Calculated properties

crystal, space group, functional, lowest zone-center optical phonon frequency (negative if imaginary) [cm^-1]
Ni8Ga, I4/mmm, r²SCAN, 163.3